CaCu5-type YFe$_5$
functional: DFT-r2SCAN
elastic stiffness constant C$_{11}$: 177 GPa
elastic stiffness constant C$_{12}$: 72.6 GPa
elastic stiffness constant C$_{13}$: 89.5 GPa
elastic stiffness constant C$_{33}$: 229 GPa
elastic stiffness constant C$_{44}$: 71.2 GPa

Pt$_4$B$_3$ [C2/c]
functional: DFT-r2SCAN
partial DOS of Pt 5d states at E$_F$ per eV and Pt atom: 0.20
partial DOS of B 2p states at E$_F$ per eV and B atom: 0.18

Zr4ZnSi [P4/mcc]
functional: DFT-r2SCAN
d$_{NN}$(Si–Si): 2.64 Å
d$_{NN}$(Zn–Zn): 2.64 Å
minimum zirconium–silicon bond distance d$_{min}$: 2.83 Å

LiCe$_3$S$_4$ [Pm$\bar{3}$m]
functional: DFT-r2SCAN
average volume of lithium atoms by Bader partitioning: 4.3 Å³
average volume of cerium atoms by Bader partitioning: 21.0 Å³
average volume of sulfur atoms by Bader partitioning: 30.7 Å³

Zr$_5$B$_6$ [Cmmm]
functional: DFT-r2SCAN
volume per atom: 12.7 A^3/atom

ZrCuSn [P63/mmc]
functional: DFT-r2SCAN
electric field gradient (EFG) V$_{zz}$ at zirconium nuclei: -10.4 ×10²¹ V/m²
asymmetry parameter η of the Zr EFG tensor: 0.00
absolute value of the nuclear quadrupole coupling constant of zirconium: 44.1 MHz
frequency of the uppermost Zr NQR line: 13.2 MHz
electric field gradient (EFG) V$_{zz}$ at copper nuclei: -0.56 ×10²¹ V/m²
asymmetry parameter η of the Cu EFG tensor: 0.00

Mn$_2$Ga$_2$Si [P$\bar{3}$m1]
functional: DFT-r2SCAN
formation energy: -0.14 eV per atom

Y4PtAsS2 [P2/m]
functional: DFT-r2SCAN
arsenic 4p occupation number per atom: 4.0
band center ε_4p − E$_F$ of occupied As states: -2.96 eV
sulfur 3p occupation number per atom: 4.7
band center ε_3p − E$_F$ of occupied S states: -4.94 eV